First-principles data

ordered Mg2Sn0.25Si0.5Ge0.25 (space group I4/mmm)
functional: WC
remark: doubtful: it includes the strain energy of another functional's geometry
mixing energy relative to Mg4SiGe and Mg4SnSi in the P4/mmm structure: 2.113 meV/atom